Computed values

compound  space group  system  functional  remark  result
TaNbI6Br2  C2, #5  under uniaxial strain of +1.5% in the [010] direction, other dimensions fixed  rVV10  doubtful  reciprocal of the direction-averaged inverse hole effective mass 0.823 mₑ
Mg2ZrTiO6  P4/mmm, #123  -  WC  doubtful  reciprocal of the direction-averaged inverse hole effective mass 1.669 mₑ
Sc6SeTe8  P3m1, #156  -  rev-vdW-DF2  doubtful: the gap is so narrow that the bands may be inverted  reciprocal of the direction-averaged inverse hole effective mass 0.238 mₑ
Tl2Ni3Se4  Fmmm, #69  -  r²SCAN  doubtful: the gap is so narrow that the bands may be inverted  reciprocal of the direction-averaged inverse hole effective mass 1.389 mₑ
InB3N2As2  Pmm2, #25  -  rev-vdW-DF2  doubtful: the gap is so narrow that the bands may be inverted  reciprocal of the direction-averaged inverse hole effective mass 0.212 mₑ
β-BeO  -  -3% strain applied along the [100] axis  LDA (VWN)  -  reciprocal of the direction-averaged inverse hole effective mass 1.587 mₑ
Zr3Pt2NiSi3  P3m1  -  TASK  -  reciprocal of the direction-averaged inverse hole effective mass 0.685 mₑ
C8H18N4O6  P2_1/c, #14  -  rVV10  doubtful  reciprocal of the direction-averaged inverse hole effective mass 8.220 mₑ
CsBe4As3  P4/mmm, #123  -  DFT-LDA  -  reciprocal of the direction-averaged inverse hole effective mass 0.238 mₑ
GaAl6Sb4As3  R3m  -  r²SCAN  -  reciprocal of the direction-averaged inverse hole effective mass 0.224 mₑ
ZrSnSe2S2  P-4, #81  +2.4% biaxial strain in (110), no Poisson relaxation  GGA-PBEsol  doubtful  reciprocal of the direction-averaged inverse hole effective mass 1.510 mₑ
Mg8SSe7  P3m1, #156  biaxially strained by -3% in the (0001) plane  r²SCAN  -  reciprocal of the direction-averaged inverse hole effective mass 0.758 mₑ; strain-induced change in total energy 13.43 meV atom⁻¹; avg. in-plane stress (+ = tension) -2.852 GPa